Calculated properties

[PBE0-D3(BJ)//ωB97X-D3(BJ)] gaseous V(NtBu)I3, name: (tert-butylimido)triiodovanadium (remark: not checked against measurements; the double hybrid and the other functionals disagree): adiabatic electron affinity (AEA) = 3.13 eV
[B2GP-PLYP-D3(BJ)//ωB97X-D3(BJ)] gaseous CuCl, name: copper monochloride (remark: this method's mean absolute error is over its lab check's limit): adiabatic electron affinity (AEA) = 1.33 eV